Calculated properties

When substitutional Cu on the Ga site in gallium phosphide GaP (total magnetization (μB): 2 for q = 0, 1 for q = -1) is calculated with r2SCAN (remark: such barriers missed their lab check, and real ones can be far lower), the Marcus barrier for hole capture in charge state -1 is 0.12 eV.
When the complex formed by a vacant O site and a H interstitial in ordered Hf₀.₅Zr₀.₅O₂ in Pc, monoclinic (O site, CN = 2 Hf + 1 Zr, ⟨d⟩ = 2.11 Å, M = 1 μB (q = +2) and 0 μB (q = +1), metastable geometry for q = +1) is calculated with DD-r2SCAN (remark: one charge is never the lowest (negative U); the pair isn't bound at some charges; such barriers missed their lab check, and real ones can be far lower), the Marcus electron-capture barrier, q = +2 is 0.21 eV.
We ran DD-r2SCAN on the complex formed by substitutional Hf on the Ga site and a vacant Ga site in monoclinic Ga₂O₃ (first Ga site 4-coordinate by O, mean 1.84 Å, second Ga site 4-coordinate by O, mean 1.84 Å, spin-only moments 2 μB (charge 0) and 1 μB (charge -1)) (remark: it has rearranged away from the named sites; one charge is never the lowest (negative U); such barriers missed their lab check, and real ones can be far lower) and found that its Marcus electron-capture barrier, q = 0 is 0.36 eV.
We ran HSE06 on substitutional vanadium on the Al site in rhombohedral AlLaO₃ in R-3c, rhombohedral (total magnetization (μB): 0 for q = +2, 1 for q = +1) (remark: the carrier changes its orbital on the way; such barriers missed their lab check, and real ones can be far lower) and found that its Marcus electron-capture barrier, q = +2 is 2.33 eV, its classical barrier to hole trapping by the defect in charge state +1, from configuration-coordinate curves is 0.13 eV and its Marcus barrier for hole capture in charge state +1 is 0.11 eV.
We ran HISS on As on Si's site next to P on C's site in 4H-SiC in P63mc (on the hexagonal site of C and the quasi-cubic site of Si, net spin 1 μB at charge +1 and 0 μB at charge 0) (remark: one charge is never the lowest (negative U); the same atoms are lower as another defect; such barriers missed their lab check, and real ones can be far lower) and found that its Marcus electron-capture barrier, q = +1 is 0.00 eV and its Marcus barrier for hole capture in charge state 0 is 1.52 eV.
When the complex formed by substitutional Si on the Ga site and a vacant Ga site in gallium nitride GaN (total magnetization (μB): 1 for q = +1, 2 for q = 0) is calculated with HSE06 (remark: the spin is unsure; may be a broken-symmetry spin state; the carrier's state changes on the way, so the curve is extrapolated; the carrier changes its orbital on the way; such barriers missed their lab check, and real ones can be far lower), the Marcus electron-capture barrier, q = +1 is 1.37 eV.
When the complex formed by substitutional Al on the Ga site and substitutional Li on the Zn site in indium gallium zinc oxide InGaZnO₄ in P2/m, monoclinic (cation-ordered structure, total magnetic moment 1 μB for q = 0 and 0 μB for q = -1) is calculated with DD-r2SCAN (remark: the pair isn't bound at some charges; from an extrapolated curve; such barriers missed their lab check, and real ones can be far lower), the Marcus electron-capture barrier, q = 0 is 0.59 eV, the classical barrier to hole trapping by the defect in charge state -1, from configuration-coordinate curves is 0.00 eV and the Marcus barrier for hole capture in charge state -1 is 0.00 eV.
When Mg on In's site in bixbyite In2O3 in Ia-3 (on the In site with 6 O neighbours at a mean 2.19 Å, net spin 1 μB at charge 0 and 0 μB at charge -1, in a metastable form at charge -1) is calculated with DD-r2SCAN (remark: the same atoms are lower as another defect; from an extrapolated curve; such barriers missed their lab check, and real ones can be far lower), the Marcus electron-capture barrier, q = 0 is 0.19 eV.
We ran HSE06 on Cr on Si's site in Si2N2O in Cmc21 (net spin 2 μB at charge 0 and 3 μB at charge -1) (remark: such barriers missed their lab check, and real ones can be far lower) and found that its Marcus electron-capture barrier, q = 0 is 1.00 eV, its classical barrier to hole trapping by the defect in charge state -1, from configuration-coordinate curves is 1.20 eV and its Marcus barrier for hole capture in charge state -1 is 1.00 eV.
When O on As's site next to a vacancy of As in zinc-blende GaAs in F-43m (net spin 1 μB at charge +1 and 0 μB at charge 0, in a metastable form at charge +1) is calculated with HSE06 (remark: one charge is never the lowest (negative U); other motions may carry the capture; one vibration describes it poorly; from an extrapolated curve; such barriers missed their lab check, and real ones can be far lower), the Marcus electron-capture barrier, q = +1 is 0.24 eV.
When substitutional Fe on the La site in hexagonal La₂O₃ (total magnetization (μB): 5 for q = 0, 4 for q = -1) is calculated with HISS (remark: the carrier changes its orbital on the way; one vibration describes it poorly; such barriers missed their lab check, and real ones can be far lower), the Marcus electron-capture barrier, q = 0 is 0.10 eV.
When substitutional Pd on the Al site in aluminum nitride AlN (total magnetization (μB): 3 for q = 0, 2 for q = -1) is calculated with r2SCAN (remark: such barriers missed their lab check, and real ones can be far lower), the Marcus electron-capture barrier, q = 0 is 2.33 eV, the classical barrier to hole trapping by the defect in charge state -1, from configuration-coordinate curves is 1.37 eV and the Marcus barrier for hole capture in charge state -1 is 1.14 eV.
When Os on Zn's site in wurtzite ZnO in P63mc (net spin 1 μB at charge +3 and 0 μB at charge +2) is calculated with DD-r2SCAN (remark: such barriers missed their lab check, and real ones can be far lower), the Marcus electron-capture barrier, q = +3 is 0.33 eV and the Marcus barrier for hole capture in charge state +2 is 0.07 eV.
We ran DD-r2SCAN on the complex formed by a H interstitial and an O interstitial in zincblende Si₀.₅Ge₀.₅ (ordered compound, not a random alloy, M_tot(q = +1) = 0 μB, M_tot(q = 0) = 1 μB, q = 0 in a local, not global, energy minimum) (remark: one charge is never the lowest (negative U); depends on the cell's size; such barriers missed their lab check, and real ones can be far lower) and found that its Marcus electron-capture barrier, q = +1 is 0.01 eV.
When the complex formed by a substitutional Sn atom and a substitutional Te atom in Si (total magnetization (μB): 1 for q = +1, 0 for q = 0) is calculated with DD-r2SCAN (remark: depends on the cell's size; such barriers missed their lab check, and real ones can be far lower), the Marcus electron-capture barrier, q = +1 is 0.35 eV.
We ran DD-r2SCAN on a divacancy (V2) in C in Fd-3m, cubic (total magnetization (μB): 1 for q = +1, 2 for q = 0) (remark: the spin is unsure; a real capture probably passes through an excited state; such barriers missed their lab check, and real ones can be far lower) and found that its Marcus barrier for hole capture in charge state 0 is 1.45 eV.
When substitutional Au on the Ti site in rutile TiO₂ (m = 1 μB (q = 0) and 0 μB (q = -1), metastable geometry for q = 0 and -1) is calculated with DD-r2SCAN (remark: one charge is never the lowest (negative U); depends on the cell's size; a lower state was found; such barriers missed their lab check, and real ones can be far lower), the Marcus electron-capture barrier, q = 0 is 0.19 eV.
We ran r2SCAN on substitutional Sn on the Y site in cubic Y₂O₃ (6-coordinate Y site, mean Y–O bond length 2.28 Å, spin-only moments 0 μB (charge +1) and 1 μB (charge 0)) (remark: one charge is never the lowest (negative U); the host also self-traps holes; from an extrapolated curve; such barriers missed their lab check, and real ones can be far lower) and found that its Marcus barrier for hole capture in charge state 0 is 1.40 eV.
We ran HSE06 on Ba on Hf's site next to a vacancy of O in monoclinic HfO2 in P21/c (on the O site with 3 Hf neighbours at a mean 2.08 Å, net spin 0 μB at charge +2 and 1 μB at charge +1) (remark: one charge is never the lowest (negative U); one vibration describes it poorly; the host also self-traps holes; from an extrapolated curve; such barriers missed their lab check, and real ones can be far lower) and found that its Marcus barrier for hole capture in charge state +1 is 0.40 eV.
We ran DD-r2SCAN on P on Ge's site next to a vacancy of Ge in diamond-cubic Ge in Fd-3m (net spin 0 μB at charge -1 and 1 μB at charge -2) (remark: the spin is unsure; other motions may carry the capture; depends on the cell's size; such barriers missed their lab check, and real ones can be far lower) and found that its Marcus barrier for hole capture in charge state -2 is 0.75 eV.
We ran HSE06 on substitutional Au on the Zr site in monoclinic ZrO₂ (spin state with total moment 1 μB for defect charge +2 and 0 μB for defect charge +1, metastable form of the defect at charge +1) (remark: the host also self-traps holes; from an extrapolated curve; such barriers missed their lab check, and real ones can be far lower) and found that its Marcus barrier for hole capture in charge state +1 is 0.12 eV.
We ran HISS on antisite Ga on the Sb sublattice in gallium antimonide GaSb (total magnetization (μB): 1 for q = -1, 0 for q = -2) (remark: from an extrapolated curve; such barriers missed their lab check, and real ones can be far lower) and found that its Marcus electron-capture barrier, q = -1 is 0.73 eV, its classical barrier to hole trapping by the defect in charge state -2, from configuration-coordinate curves is 0.11 eV and its Marcus barrier for hole capture in charge state -2 is 0.04 eV.
We ran HSE06 on antisite Si on the Hf sublattice in hafnon (HfSiO₄) (total magnetization (μB): 0 for q = 0, 1 for q = -1) (remark: such barriers missed their lab check, and real ones can be far lower) and found that its Marcus electron-capture barrier, q = 0 is 0.00 eV.
When antisite P on the In sublattice in indium phosphide InP (total magnetization (μB): 0 for q = +2, 1 for q = +1) is calculated with DD-r2SCAN (remark: such barriers missed their lab check, and real ones can be far lower), the Marcus electron-capture barrier, q = +2 is 0.01 eV, the classical barrier to hole trapping by the defect in charge state +1, from configuration-coordinate curves is 0.08 eV and the Marcus barrier for hole capture in charge state +1 is 0.16 eV.
When substitutional vanadium on the Mg site in magnesium oxide MgO (total magnetization (μB): 1 for q = +2, 2 for q = +1) is calculated with HISS (remark: the carrier changes its orbital on the way; such barriers missed their lab check, and real ones can be far lower), the Marcus barrier for hole capture in charge state +1 is 0.07 eV.
We ran DD-r2SCAN on substitutional Ag on the Al site in alpha-Al₂O₃ in R-3c, rhombohedral (total magnetization (μB): 1 for q = -1, 0 for q = -2) (remark: such barriers missed their lab check, and real ones can be far lower) and found that its Marcus electron-capture barrier, q = -1 is 2.38 eV and its Marcus barrier for hole capture in charge state -2 is 1.49 eV.
When substitutional Co on the B site in cubic BN (total magnetization (μB): 1 for q = +1, 2 for q = 0) is calculated with r2SCAN (remark: the carrier changes its orbital on the way; such barriers missed their lab check, and real ones can be far lower), the Marcus barrier for hole capture in charge state 0 is 0.13 eV.
When the complex formed by substitutional Zr on the Si site and a vacant Si site in low quartz (SiO₂) (total magnetization (μB): 1 for q = +1, 0 for q = 0) is calculated with HISS (remark: the carrier changes its orbital on the way; such barriers missed their lab check, and real ones can be far lower), the Marcus barrier for hole capture in charge state 0 is 0.01 eV.
When the complex formed by substitutional B on the Si site and substitutional C on the N site in β-Si₃N₄ (3-coordinate N site, mean N–Si bond length 1.73 Å, spin-only moments 1 μB (charge +1) and 0 μB (charge 0)) is calculated with HSE06 (remark: other motions may carry the capture; from an extrapolated curve; such barriers missed their lab check, and real ones can be far lower), the Marcus electron-capture barrier, q = +1 is 1.24 eV.